According to DFT (PBEsol), Ba2SnPbO6 [#225] has an atomic volume of 15.0 Å³/atom.
According to r2SCAN meta-GGA, an atomically thin sheet of ZrPtP2F2 [#6] (1 ML) (remark: doubtful) has an electron work function of 4.85 eV.
At the r2SCAN meta-GGA level, the (11-20) face of anti-CdI2-type Ag2O (6.2 Å thick film) shows a specific surface energy of 1.05 J m-2.
At the PW91 level, the (11-20) face of ordered Cd0.5Zn0.5S0.5Se0.5 [#156] (8.2 Å thick film) shows an IP of 6.08 eV.
At the r2SCAN meta-GGA level, Mg2Sb3 [#164] shows a density of states within about 0.2 eV of the Fermi energy of 0.308 states/eV per atom.
According to DFT (PBEsol), a (001) film of TiO2 (about 9 Å thick) has a unit-cell parameter a of 3.716 angstrom, a unit-cell edge length b of 5.903 angstrom, an average nearest-neighbor distance ⟨dNN⟩ of 1.837 angstrom and a separation of the outermost nuclei along the surface normal of 7.718 angstrom.
According to PBE+rVV10L, the (11-20) face of ZrSiC2 [#160] (6.6 Å thick film) has an E_vac − E_CBM of 2.94 eV.
At the r2SCAN meta-GGA level, aluminum at the germanium position (Al_Ge) (site 3 of 5) in ordered Si0.5Ge2.5N4 [#6] (1 in every 10 substituted) (remark: doubtful: the moment doesn't fit the electron count, so bands are partly filled on this k-mesh) shows a calculated largest Eg near the Fermi energy of 3.071 eV and a calculated energy of the lowest unoccupied state relative to the highest occupied state of 0.000 eV.